Calculated properties

- HFeO2 (P1), point defect Co_{Fe} (site 2 of 2), 1 in every 16 substituted: LDA+U total magnetic moment per cell 1 μ_B, max. atomic spin moment m_s 4.080 μ_B